Calculated properties

When tetrakis(dimethylamido)hafnium adsorbed on a full inhibitor layer of aniline (bound by aniline + OH* → C6H6N* + H2O; 4.3 per nm²) on amorphous InGaZnO4 with 6.9 OH per nm² (1.16 nm² cell) is calculated with r2SCAN+rVV10 (remark: one patch of a glass that a learned potential made; the slab has a lower form), the shortest distance from the molecule's N to an inhibitor's H is 2.48 Å, the height of the precursor's Hf above the undisturbed layer's top heavy atom is 2.1 Å and the net Bader charge of the adsorbed molecule is 0.00 e.